Calculated properties

W3Sr2K2O12 (space group C2); DFT-r2SCAN; volume: 18.0 Å³/atom